{"formula": "TeF6", "sg": "Pnma", "case": "(201) surface", "xc": "r²SCAN+rVV10", "surface energy [J/m2]": 0.13}
{"formula": "(112)-oriented MnCoAl2 surface", "sg": "I4/mmm", "xc": "r²SCAN", "surface energy [J/m2]": 1.71}
{"formula": "TiGeO3", "sg": "R-3", "case": "(0001) surface", "xc": "r²SCAN+rVV10", "surface energy [J/m2]": 0.14}
{"formula": "(021)-oriented Ba2BiInS5 surface", "sg": "Cmc2_1", "xc": "r²SCAN", "remark": "perhaps lowered by a distortion", "surface energy [J/m2]": 0.54}
{"formula": "(11-23)-oriented Nb2VCo3 surface", "sg": "P6_3/mmc", "xc": "r²SCAN", "surface energy [J/m2]": 2.92}
{"formula": "(103)-oriented ordered Hg0.25Cd0.75Te surface", "sg": "I-42m", "xc": "r²SCAN+rVV10", "surface energy [J/m2]": 0.45}
{"formula": "(100)-oriented ordered GaAs0.75P0.25 surface", "sg": "P-43m", "xc": "r²SCAN", "surface energy [J/m2]": 1.09}
{"formula": "(101)-oriented Nb4NiGe surface", "sg": "I422", "case": "no spin", "xc": "r²SCAN", "surface energy [J/m2]": 2.49}
{"formula": "(11-1)-oriented Cr5S8 surface", "sg": "C2/m", "xc": "r²SCAN", "surface energy [J/m2]": 0.54}
{"formula": "(120)-oriented orthorhombic Cu2ZnSiS4 surface", "xc": "r²SCAN+rVV10", "surface energy [J/m2]": 0.50}
{"formula": "(111)-oriented SrGe2O5 surface", "sg": "Pbam", "xc": "r²SCAN", "surface energy [J/m2]": 0.96}
{"formula": "(001)-oriented SrPd3P2 surface", "sg": "C2/m", "xc": "r²SCAN", "surface energy [J/m2]": 0.98}
{"formula": "(111)-oriented Sc2AlSi surface", "sg": "Amm2", "xc": "r²SCAN", "surface energy [J/m2]": 1.32}
{"formula": "CuInSiTe4", "sg": "I-4", "case": "(101) surface", "xc": "r²SCAN+rVV10", "surface energy [J/m2]": 0.49}
{"formula": "Sr14Sn3As12", "sg": "R3", "case": "(11-23) surface", "xc": "r²SCAN+rVV10", "surface energy [J/m2]": 0.83}
{"formula": "(100)-oriented HfZr2N4 surface", "sg": "Pnma", "xc": "r²SCAN", "remark": "may be polar", "surface energy [J/m2]": 1.78}
{"formula": "(10-17)-oriented Pb2PoTe surface", "sg": "R-3m", "xc": "r²SCAN+rVV10", "surface energy [J/m2]": 0.41}
{"formula": "VFe3Al2", "sg": "P-3m1", "case": "(11-20) surface", "xc": "r²SCAN", "surface energy [J/m2]": 2.24}
{"formula": "(211)-oriented Fe4AlGe surface", "sg": "F-43m", "xc": "r²SCAN", "surface energy [J/m2]": 1.23}
{"formula": "MgZnTeS", "sg": "P3m1", "case": "(10-10) surface", "xc": "r²SCAN", "surface energy [J/m2]": 0.40}
{"formula": "(11-23)-oriented Fe7Co surface", "sg": "R-3m", "xc": "r²SCAN", "surface energy [J/m2]": 2.70}
{"formula": "Li2ZnSiS4", "sg": "I-4", "case": "(112) surface", "xc": "r²SCAN+rVV10", "surface energy [J/m2]": 0.70}
{"formula": "(100)-oriented La3In4Ge surface", "sg": "I4/mcm", "xc": "r²SCAN+rVV10", "surface energy [J/m2]": 1.06}
{"formula": "(0001)-oriented LiNbO3-type MgSnO3 surface", "xc": "r²SCAN", "remark": "may be polar", "surface energy [J/m2]": 1.80}